| Compound | Symmetry | Functional | Remark | Highest phonon wavenumber at q = 0 (without LO–TO splitting) [cm-1] |
|---|---|---|---|---|
| Zn4Pt5W | P4/mmm | GGA-PBEsol | without LO-TO splitting | 218 |
| Ti2VSi6 | C222 | GGA-PBEsol | without LO-TO splitting | 422 |
| SnCu3Pt4 | I4/mmm | SevenNet-0 (machine-learned potential) | without LO-TO splitting | 176 |
| Co5Fe2Si | Pbam | PET-OMat-S (machine-learned potential) | without LO-TO splitting | 383 |
| In2K3Br5 | I4/mmm | GGA-PBEsol | without LO-TO splitting | 135 |
| Ga3Pt2Sc3 | P-62m | GGA-PBEsol | without LO-TO splitting | 282 |
| NbTaHf | P3m1 | GGA-PBEsol | without LO-TO splitting | 140 |
| MnMoV2 | Fm-3m | PET-OMat-S (machine-learned potential) | without LO-TO splitting | 274 |